## ordered MgS0.5Se0.5 (11-20) surface (P3m1), t_film = 10.4 Å
PW91 results
ionization potential (IP): 6.3 eV